Computed values

At the r2SCAN+rVV10//rev-vdW-DF2 level, the bond scission of adsorbed CH3C(O)NCH that gives CH3C(O)NC* and H* on cobalt (0001) (remark: not checked against measurements) shows a reaction energy with each species adsorbed separately of -0.13 eV.
At the r2SCAN ΔSCF on r2SCAN+rVV10 geometries level, a surface Mo atom (bonded to O and 10 Mo, and to N and C of the adsorbate; 1.1 Å below the adsorbate-free surface's top heavy atom) beside reacted imidazole (split into C3H3N2 (on Mo) and H (on Mo)) on Mo(110) with one threefold-site O atom per two top-layer Mo atoms (2×1 periodicity) (coverage 0.89 × 10¹⁴ cm⁻²) (remark: its lab check passed, but had no case like this; other products may be lower) shows a Mo 3d5/2 core-level binding energy relative to E_F (calibrated against one experimental peak) of 228.24 eV, a molybdenum 3d5/2 core-electron binding energy shift (ΔCEBE) from the same level in the substrate of 0.34 eV, an initial-state Mo 3d5/2 chemical shift referenced to the substrate signal of 0.49 eV and a final-state relaxation term in BE(Mo 3d5/2) − BE(substrate Mo 3d5/2) of -0.15 eV.
At the r²SCAN level, the P6₃mc phase of GaN with 2.08% of its nitrogen atoms replaced by tellurium (9.2×10²⁰ cm⁻³) (periodically repeated neutral dopants, lattice constants fixed at the undoped r2SCAN values, no SOC) (remark: the same calculation in HSE06 missed its lab check) shows a computed doping-induced band gap change between the host-like band edges of -0.115 eV.
At the HSE06 on r2SCAN geometries level, interstitially incorporated Ge in amorphous Al2O3 (E_F − E_VBM = E_g/2) (remark: not checked against measurements; a learned potential made the glass) shows an equilibrium charge state of 2 e.
At the r²SCAN level, an O atom (bonded to 1 In, 1 Ga and 1 Zn; 3.64 Å from the defect) at an O vacancy (charge 0; the missing O was bonded to 1 Ga and 2 Zn; nearest metals Zn at 1.6 Å, Ga at 1.6 Å, Zn at 2.2 Å, Zn at 2.6 Å and Ga at 3.3 Å) in a-InGaZnO (In:Ga:Zn = 1:3:6) (remark: such values missed their lab check; a learned potential made the glass) shows a NQCC C_Q for ¹⁷O of 5.00 MHz and a η (EFG) of 0.36.
According to RPBE-D3//r2SCAN+rVV10, GaCl3 on an a-SiO2 surface with an OH density of 4.1 nm⁻² (molecular adsorbate, areal density 0.69 nm⁻²) (remark: the same calculation in r2SCAN+rVV10 missed its lab check; one small patch, and a learned potential made the glass; counts from the monomer, though the vapour can be largely dimers; the surface is metastable, as it has a lower form) has an adsorbate binding energy E_b (more negative = stronger binding) of -1.05 eV.
According to r²SCAN, Li interstitial at the (111) CTB in cubic CdTe (space group No. 216) (twinned by rotation, not reflection, net charge +1) has a Bader charge of Li at the lowest-energy site in the fault of 0.90 e, a d_min(Li–X) at the minimum-energy site in the fault, X = any neighbouring atom of 2.879 Å, a Bader charge on Li in the bulk-like region far from the fault of 0.89 e and a nearest-neighbor distance of Li far from the fault of 2.83 Å.
According to r2SCAN+rVV10, a surface Ru atom (bonded to H, 6 Al and 4 Ru; 0.1 Å above the adsorbate-free surface's top heavy atom; one of 2 alike) beside intact adsorbed SiMe3(NHSiMe3) on bare RuAl(110) (coverage 1.00 per nm²) (remark: at best metastable, as a reacted form is lower) has a Ru-H bond distance of 2.05 Å, a shortest Ru–Al bond length of 2.57 Å, a distance from Ru to its farthest bonded Al neighbor of 2.60 Å, a smallest bonded Ru–Ru distance of 2.98 Å and a max. Ru-Ru bond distance of 3.01 Å.